{"formula": "rutile titanium(IV) oxide", "case": "nearest-neighbor v_O–Al_Ti pair, charge 0, spin 1/2, about C1 symmetry, nucleus: Ti with 6 O at 1.91 to 2.01 Å, 3.54 Å from the atom with the most spin", "xc": "DD-PBE0 on HSE06 geometries", "remark": "hardly checked against measurements for such a metal; the orbital term is left out, and may be large", "titanium-47 axial hyperfine parameter b, defined by A∥ = a + 2b [MHz]": -0.63}